Within r²SCAN+U, PbV₄O₉ [P4/n] is found to have a largest altermagnetic splitting of 0.04 eV, a mean altermagnetic splitting of 0.010 eV and a lead of the best altermagnetic order over the best other of 0.0 meV per magnetic atom.
FeVO₃ [R3c] was studied in r²SCAN+U, where its largest altermagnetic splitting equals 0.16 eV, its mean altermagnetic splitting equals 0.045 eV and its lead of the best altermagnetic order over the best other equals 21.5 meV per magnetic atom.
Cu2SiO4 [P42/mcm] was studied in r²SCAN+U, where its largest altermagnetic splitting equals 0.20 eV, its mean altermagnetic splitting equals 0.029 eV and its lead of the best altermagnetic order over the best other equals 0.0 meV per magnetic atom.
Within r²SCAN, BiRuO3F2 [C2/c] is found to have a largest altermagnetic splitting of 0.69 eV, a mean altermagnetic splitting of 0.168 eV and a lead of the best altermagnetic order over the best other of 15.1 meV per magnetic atom.